DFT results

SCAN gives BaPd2CSe in P4mm (+2% biaxial strain in the (100) plane) a density of states within about 0.2 eV of the Fermi level of 0.339 states/eV per atom. GGA-PBE predicts that Al2PAs in R3m has a hole mass (harmonic mean over directions) of 0.310 m_e.